Simulation summary

Formula  Space group  Case  Functional  N(E) within ~0.4 eV of EF [states/eV per atom]
PtIn2  Fm-3m  Ge substituting for In, 1 in 16  r2SCAN  0.401
tetragonal Ir2CuZn5  I4/mmm, No. 139  In at the Zn position (In_{Zn}) (next to 2 Cu, 4 Ir and 6 Zn), substitution level 1/20  LDA  0.373